Calculated properties

1. La3CuO2S3 (Pnma), at 600 K: DFT (r2SCAN) median heat-carrier MFP 17 nm, median group velocity of heat-carrying phonons 2.4 km/s, median lifetime of the phonons responsible for heat conduction 5.7 ps
2. CdBeTe2 (#122), absolute temperature 600 K: r2SCAN+rVV10 median heat-carrier MFP 67 nm, median group velocity of heat-carrying phonons 1.9 km/s, median lifetime of the phonons responsible for heat conduction 35 ps
3. AgCuSc2O4 (#187), absolute temperature 300 K: DFT (r2SCAN) median heat-carrier MFP 62 nm, median group velocity of heat-carrying phonons 3.8 km/s, median lifetime of the phonons responsible for heat conduction 19 ps
4. BiO2 (#15), absolute temperature 600 K: DFT (r2SCAN) median heat-carrier MFP 7.3 nm, median group velocity of heat-carrying phonons 2.0 km/s, median lifetime of the phonons responsible for heat conduction 4.1 ps